Simulation summary

HSE06 with r2SCAN's spin-orbit shift predicts that ZrSeS on HfSe2 has a calculated bandgap of HfSe2 of 1.13 eV and a calculated bandgap of ZrSeS of 1.38 eV.
r2SCAN+rVV10 predicts that Fm-3m BaO(100) on Fd-3m La2Sn2O7(100) has a d_min (film–substrate) of 2.00 Å.